Calculated properties

formula & symmetry & system & functional & remark & result \\
\hline
2H-SnS2 & P-3m1 & sheet, 3 layers & PBE+D3(BJ) & - & average nearest-neighbor distance ⟨d$_{NN}$⟩ 2.586 Å; thickness between the outermost atoms 14.61 Å; mean layer spacing 5.822 Å \\
Hf2SSeTe2 & No. 8 & point defect Br(S) (site 2 of 2), 1 out of 4 & MACE-MPA-0 (machine-learned potential) & doubtful: it includes the strain energy of another functional's geometry & substitution energy 0.41 eV \\